{"formula": "bare, unpassivated (110) RuAl", "case": "surface Ru atom (bonded to H, 6 Al and 4 Ru; level with the adsorbate-free surface's top heavy atom; one of 2 alike) beside reacted HI (split into I (on Ru) and H (on Ru)), coverage 1.00 per nm²", "xc": "r²SCAN ΔSCF on r²SCAN+rVV10 geometries", "remark": "its lab check passed, but had no case like this; other products may be lower", "ΔBE(Ru 3d5/2) vs. the substrate peak [eV]": -0.05, "initial-state contribution to the Ru 3d5/2 core-level shift relative to the substrate peak [eV]": 0.06, "screening component of the substrate-referenced ruthenium 3d5/2 binding-energy shift [eV]": -0.11}